Calculated properties

Compound, Symmetry, Theory, Volume [Å³ per atom]
HfZrSSe3, "Cm, #8", rVV10, 25.2
V3Si2, "P4/mbm, #127", PET-MAD-S 1.6 (machine-learned potential), 13.0
Ga6AsP4Sb, "P1, #1", DFT (r2SCAN), 22.1
Hf4Mn2Fe3Co3, "P-1, #2", DFT (PBEsol), 13.3
BaScAgSe3, P21/m, DFT (r2SCAN), 26.1
Co2Cu5, "C2/m, #12", DFT (r2SCAN), 11.3
HfNb2B4, "Immm, #71", OFR2, 10.7
Sc5PBi2As2, Imm2, DFT (r2SCAN), 22.8
CoNi3Cu3, "Cm, #8", PET-OMat-S (machine-learned potential), 11.2
SrCuGe3, "Fmm2, #42", DFT (LDA), 18.9
CaPdZnGa, "R3m, #160", SevenNet-0 (machine-learned potential), 20.9
LaUAs2, "P4/mmm, #123", SevenNet-0 (machine-learned potential), 26.9
FePt2Ni, "I-4m2, #119", r²SCAN+rVV10, 13.4
CePdIn4, "Cmcm, #63", PET-OMat-S (machine-learned potential), 24.6
PdNi2P, "Cmcm, #63", DFT (PBEsol), 11.7
Ta3HfO8, Pmmm, DFT (r2SCAN), 12.0